DFT results

Task: estimate the HSE06 (partly with r2SCAN force constants) + T-matrix result for a Ga substitutional on Al in alpha-Al₂O₃ (space group R-3c) (neutral) (remark: not checked against measurements).
Answer: lowest resonant phonon-scattering frequency (sharp or broad, from the scattering phase shifts) 5.9 THz

Task: estimate the PBEsol (partly with r2SCAN force constants) + T-matrix result for Ta on B's site in BN (space group F-43m) (neutral, 2 unpaired electrons) (remark: not checked against measurements; leaves out scattering by the defect's spin or reorientation; rough, as a distortion around the defect is nearly unstable; the force constants are rough).
Answer: lowest resonant phonon-scattering frequency (sharp or broad, from the scattering phase shifts) 1.3 THz

Task: estimate the HSE06 (partly with r2SCAN force constants) + T-matrix result for In on C's site in 4H-SiC (space group P63mc) (4H polytype, hexagonal (h) C site, charge +2, 3 unpaired electrons) (remark: not checked against measurements; the defect's scattering is probably a little low; a charged defect's resonance can depend on the cell's size; leaves out scattering by the defect's spin or reorientation; from a small supercell, whose images affect the defect strongly).
Answer: lowest resonant phonon-scattering frequency (sharp or broad, from the scattering phase shifts) 2.9 THz

Q: What does r2SCAN + T-matrix give for a B substitutional on N in beta-N₄Si₃ (space group P6₃/m) (2c (on the threefold axis) N site, neutral, B relaxed off the site) (remark: not checked against measurements; this method makes the pure crystal's conductivity far too high)?
A: The lowest resonant phonon-scattering frequency (sharp or broad, from the scattering phase shifts) is 5.5 THz.

Task: estimate the HSE06 (partly with r2SCAN force constants) + T-matrix result for a Ti substitutional in diamond (C) (neutral) (remark: not checked against measurements; from a small supercell, whose images affect the defect strongly).
Answer: lowest resonant phonon-scattering frequency (sharp or broad, from the scattering phase shifts) 7.6 THz

Task: estimate the PBEsol (partly with r2SCAN force constants) + T-matrix result for a K substitutional in diamond cubic Si (neutral, 1 unpaired electron, K relaxed off the site) (remark: not checked against measurements; leaves out scattering by the defect's spin or reorientation; from a small supercell, whose images affect the defect strongly; rough, as an atom is too loosely held to be harmonic; rough, as it relaxed to another structure than r2SCAN's; that move may be an artifact of one k-point; sensitive to a small gap between the defect's levels).
Answer: lowest resonant phonon-scattering frequency (sharp or broad, from the scattering phase shifts) 1.7 THz

Task: estimate the HSE06 (partly with r2SCAN force constants) + T-matrix result for a C substitutional on O in rutile GeO₂ (charge -1, 1 unpaired electron) (remark: not checked against measurements; the defect's scattering is probably a little low; a charged defect's resonance can depend on the cell's size; leaves out scattering by the defect's spin or reorientation).
Answer: lowest resonant phonon-scattering frequency (sharp or broad, from the scattering phase shifts) 6.2 THz

Q: What does HSE06 (partly with r2SCAN force constants) + T-matrix give for interstitial B in wurtzite BeO (charge +3) (remark: not checked against measurements; the defect's scattering is probably a little low; a charged defect's resonance can depend on the cell's size)?
A: The lowest resonant phonon-scattering frequency (sharp or broad, from the scattering phase shifts) is 5.4 THz.